At the DFT-HSE06 level, HfCu2P2 [P-3m1, #164] shows a lowest q = 0 optical phonon frequency ν_opt (minus sign if imaginary) of 106.0 cm^-1.
At the GFN1-xTB (tight binding) level, Ti3ScN4 [P63/mmc, #194] shows a lowest q = 0 optical phonon frequency ν_opt (minus sign if imaginary) of 55.61 cm^-1.
According to MACE-MPA-0 (machine-learned potential), MgSr4O5 [I4/mmm, #139] has a lowest q = 0 optical phonon frequency ν_opt (minus sign if imaginary) of -231.7 cm^-1.
At the MACE-MPA-0 (machine-learned potential) level, ZnPdRuSr2 [Imm2, #44] shows a lowest q = 0 optical phonon frequency ν_opt (minus sign if imaginary) of 77.32 cm^-1.
According to SevenNet-l3i5 (machine-learned potential), Zr3GeO [Cmcm, #63] has a lowest q = 0 optical phonon frequency ν_opt (minus sign if imaginary) of 91.27 cm^-1.
According to DFT-PBEsol, YTiCu6 [Pmm2] has a lowest q = 0 optical phonon frequency ν_opt (minus sign if imaginary) of 107.3 cm^-1.
According to rVV10, carbon dioxide (CO2) [P42/mnm, #136] (at 1.5 GPa) has a lowest q = 0 optical phonon frequency ν_opt (minus sign if imaginary) of 122.0 cm^-1.
At the SevenNet-0 (machine-learned potential) level, Al4Ni3Ru2Ta [P4mm, #99] shows a lowest q = 0 optical phonon frequency ν_opt (minus sign if imaginary) of 54.03 cm^-1.